Calculated properties

a-As-Te-Se (39 at.% Te and 19 at.% Se, balance As)
functional: r2SCAN with HSE06's shift
remark: a learned potential made the glass; this method failed a lab check: Tauc gap, between like materials
computed Tauc gap: 0.823 eV